At the r2SCAN level, Pt₄AuP (No. 15) shows a nearest neighbours (Pt–P) of 2.27 Å and a nearest neighbours (Pt–Au) of 2.81 Å.